## NiO, 2D sheet
PBE results
DOS within ~0.4 eV of E_F: 0.876 states/eV per atom
electron spin polarization in an energy window around E_F: -55.03 %
largest atomic spin magnetic moment: 0.984 μB